harmonic transition-state theory on optB88-vdW//rev-vdW-DF2 run on the reaction (CH3)3CNH2* → CH3C(CH2)(CH3)NH2* + H* on Ru(0001) precovered with 1.3 PhEt per nm², 1.59 nm² cell, PhEt: ethylbenzene (remark: the same calculation in rev-vdW-DF2 missed its lab check on clean surfaces' barriers; may be too fast, as any rise to the separated fragments isn't counted) finished: log10(k_f/s⁻¹) at 200 °C = 5.3, log10(k_f/s⁻¹) at 300 °C = 6.5, log10(k_f/s⁻¹) at 400 °C = 7.3